Computed values

We ran PET-OMat-S (machine-learned potential) on BaSrPdSi in R3m and found that its formation energy from the elements is -0.54 eV/atom. When Re1 Rh2 in Cmcm (at 5 GPa) is calculated with r²SCAN, the largest Rh–ligand distance in the first coordination shell is 2.750 Å and the relative change in volume ΔV/V0 is -1.435 %. We ran GGA-PBEsol on BeSe2 in Pa-3 (remark: without LO-TO splitting) and found that its highest optical phonon frequency at Γ is 339 cm⁻¹. When ordered CuS0.25Se0.25Te0.5 in P3m1 (+1% biaxial strain in the (10-10) plane) is calculated with GGA-PBEsol, the density of states within about 0.2 eV of the Fermi energy is 0.695 states/eV per atom, the strain energy is 0.827 meV per atom and the average in-plane stress (tensile positive) is 0.603 GPa. We ran r²SCAN on Ge1 Nb1 Ti1 in Ima2 and found that its volume per atom is 16.5 A^3/atom. When ordered In0.8Ga0.2P0.4Sb0.6 in R3m (+2.4% biaxial strain in the (0001) plane) is calculated with r²SCAN, the a is 4.497 Å, the c-axis length is 53.27 Å, the mass density is 5.107 g/cm3, the average nearest-neighbor distance is 2.657 Å, the shortest P nearest-neighbour distance is 2.560 Å and the largest P–ligand distance in the first coordination shell is 2.693 Å. We ran GGA-PBEsol on WPt5 in R32 and found that its minimum optical phonon frequency ω_min at the Γ point (imaginary modes negative) is 76.67 cm⁻¹, its ρab (phonon-limited, 300 K) is 38.34 μΩ·cm, its c-axis resistivity due to electron-phonon scattering at 300 K is 48.62 μΩ·cm, its electron-phonon coupling constant λ is 0.496 and its electronic mean free path at T = 300 K is 3.581 nm. We ran PET-OMat-S (machine-learned potential) on Al2 C1 S1 in I-42d and found that its minimum optical phonon frequency ω_min at the Γ point (imaginary modes negative) is 185.2 cm⁻¹, its orientation-averaged phonon thermal conductivity at 300 K is 51.85 W m⁻¹ K⁻¹, its κL (⊥ c, 300 K) is 51.02 W m⁻¹ K⁻¹, its lattice contribution to the c-axis thermal conductivity at 300 K is 53.52 W m⁻¹ K⁻¹ and its mean phonon thermal conductivity κph at 300 K, excluding phonon-isotope scattering is 52.69 W m⁻¹ K⁻¹. When Al1 B4 Zr1 in Pmmm (1 + 1 superlattice) is calculated with PET-MAD-S 1.6 (machine-learned potential), the formation energy from the elements is -0.49 eV/atom. We ran HSE06 on WMnAl in I4mm and found that its density of states within about 0.2 eV of the Fermi energy is 0.327 states/eV per atom, its avg. Fermi velocity vF is 3.892 10⁵ m/s, its Voigt–Reuss–Hill shear modulus is 127.5 GPa, its polycrystalline Young's modulus (Hill) is 321.9 GPa, its c11 is 411.6 GPa and its c12 is 126.3 GPa. We ran r²SCAN on NbW2Mo9 in Immm (-1.5% biaxial strain in the (010) plane) and found that its minimum optical phonon frequency ω_min at the Γ point (imaginary modes negative) is 138.5 cm⁻¹. When ordered ZrS0.5SeTe0.5 in Pm (+2.4% uniaxial strain along [001], other dimensions held) is calculated with HSE12, the calculated smallest valence-to-conduction band gap at the same k-point is 0.850 eV. When As2 B3 In1 Sb2 in Amm2 is calculated with GGA-PBEsol (remark: without LO-TO splitting), the highest optical phonon frequency at Γ is 593 cm⁻¹. We ran vdW-DF-cx on Ir1 Mo2 Si3 in P4/mmm (+1% biaxial strain in the (110) plane) and found that its density of states within about 0.2 eV of the Fermi energy is 0.650 states/eV per atom, its strain energy is 2.798 meV per atom and its average in-plane stress (tensile positive) is 3.149 GPa. We ran r²SCAN on Cd2AlNO2 in Cmc21 and found that its mass density is 5.959 g/cm3, its average nearest-neighbor distance is 1.940 Å, its a is 10.16 Å, its lattice parameter b is 5.966 Å, its c-axis length is 5.477 Å and its average distance from the Cd site to its 4 nearest neighbors is 2.233 Å. We ran HSE06 on Ag1 Ga1 O4 Sn1 in I-4 and found that its minimum optical phonon frequency ω_min at the Γ point (imaginary modes negative) is 56.25 cm⁻¹. We ran SOGGA on Sc3GaC in P63/mmc and found that its formation energy from the elements is -0.58 eV/atom. When LuScCS in R3m is calculated with PET-OMat-S (machine-learned potential), the Voigt–Reuss–Hill shear modulus is 86.03 GPa, the polycrystalline Young's modulus (Hill) is 206.9 GPa, the c11 is 233.3 GPa, the c12 is 60.66 GPa, the c13 is 58.10 GPa and the c33 is 223.0 GPa. When As2 Ba1 Cu4 in Cmmm (+2.4% biaxial strain in the (100) plane, other dimensions held) is calculated with GGA-PBEsol, the density of states within about 0.2 eV of the Fermi energy is 0.385 states/eV per atom and the average in-plane stress (tensile positive) is 3.628 GPa. When ordered Sr0.5Ca0.5AlSiO4F in C2 (-1.5% biaxial strain in the (010) plane) is calculated with evGW0@r2SCAN, the calculated VBM–CBM gap is 8.54 eV. We ran WC on ZnAl3 in I4/mmm and found that its density of states within about 0.2 eV of the Fermi energy is 0.370 states/eV per atom and its avg. Fermi velocity vF is 14.36 10⁵ m/s. We ran r²SCAN on Cu1 In1 Pd2 in I4/mmm and found that its density of states within about 0.2 eV of the Fermi energy is 0.237 states/eV per atom, its avg. Fermi velocity vF is 10.69 10⁵ m/s, its direction-averaged ωp is 7.046 eV, its basal-plane Drude plasma energy ħω_p is 6.154 eV, its bare c-axis plasma frequency ωp,c is 8.556 eV and its (ρλ)_avg over directions is 11.11 10⁻¹⁶ Ω m². When CaLaPd2As2 in C2/m is calculated with r²SCAN, the density of states within about 0.4 eV of the Fermi energy is 0.320 states/eV per atom and the frequency of the highest optical mode at Γ in the computed cell is 229.8 cm⁻¹. When Hf3Ge3N8 in R-3m (+3% biaxial strain in the (11-20) plane, other dimensions held) is calculated with OFR2, the strain energy is 30.43 meV per atom and the average in-plane stress (tensile positive) is 13.41 GPa. When Co2 Pt1 Sc1 in P4/mmm (at 10 GPa) is calculated with HSE06, the minimum optical phonon frequency ω_min at the Γ point (imaginary modes negative) is 150.9 cm⁻¹. We ran LDA on ordered Ga0.75Al0.25N in P3m1 (-1.2% biaxial strain in the (0001) plane) and found that its volume per atom is 10.7 A^3/atom. When ordered MgMnSi0.5Ge0.5 in Imma is calculated with r2SCAN+rVV10 (remark: not the ground state), the net magnetic moment μ is 1.09 μB per atom. We ran MACE-MPA-0 (machine-learned potential) on B2PSb in R3m and found that its volume per atom is 15.2 A^3/atom. When Pd1 Sr1 in R-3m (on the lattice of SrCu) is calculated with HISS+SOC, the calculated VBM–CBM gap is 0.00 eV. We ran GGA-PBEsol on ordered Cs0.5K1.5AgAs in Pm and found that its B0 is 21 GPa. When Bi2 Ge1 In4 S1 in I-42m is calculated with GGA-PBEsol, the B0 is 41 GPa. We ran SevenNet-l3i5+D3(BJ) (machine-learned potential) on Ba1 Ca2 O6 Sr3 in C2/m and found that its elastic Debye temperature θD is 437.9 K.